Calculated properties

| Formula | Symmetry | Method | Result |
|---|---|---|---|
| AlBe₂Ir₂ | #127 | DFT-r2SCAN | net magnetic moment μ 0.00 μB per atom |
| In₃CdAsTe₄ | #1 | DFT-r2SCAN | r2SCAN phonon thermal conductivity in the a direction at 300 K from Boltzmann transport theory 2.92 W m-1 K-1; b-axis lattice thermal conductivity at 300 K from the Boltzmann transport equation with r2SCAN 3.28 W m-1 K-1; r2SCAN BTE lattice thermal conductivity along c at 300 K 3.06 W m-1 K-1; MFP below which phonons contribute 50% of κ_lat at 300 K (r²SCAN, BTE) 103.1 nm; directionally averaged lattice thermal conductivity κl at 300 K for a monoisotopic composition (Peierls–Boltzmann equation, r2SCAN) 3.13 W m-1 K-1; four-phonon contribution to the total scattering rate of heat-carrying phonons at 300 K (BTE, r2SCAN) 10.2 % |
| Y2Ni4AlSi3 | P-4m2 | DFT-PBEsol | crystal density 5.90 g/cm³; formation energy with respect to competing phases -12 meV per atom; density of states at the Fermi energy 0.57 per eV per atom |
| LaHI₂ | #194 | r²SCAN+rVV10 | r2SCAN-BTE phonon thermal conductivity at 300 K, maximised over all directions 7.44 W m-1 K-1 |
| CuRhV₆ | #200 | DFT-r2SCAN | superconducting gap variation over the Fermi surface (r2SCAN) 36 %; r2SCAN superconducting coherence length in the clean limit 63 nm; r2SCAN London penetration depth λL in the clean limit 82 nm; r2SCAN product λ⟨ω²⟩ of EPC constant and mean square phonon frequency 400 meV²; logarithmic average phonon frequency ω_log 25.4 meV |
| InCuSeS | #24 | DFT-r2SCAN | r2SCAN-BTE phonon thermal conductivity at 300 K, maximised over all directions 6.46 W m-1 K-1 |
| La6IrO12 | R-3 | DFT-r2SCAN | max. atomic moment 1.22 Bohr magnetons; spontaneous magnetization 0.00 T; FM stabilisation energy against the most favourable competing order -1 meV per magnetic atom |
| 6H-FeBaO₃ | - | DFT-r2SCAN | ΔHf -2.24 eV atom⁻¹ |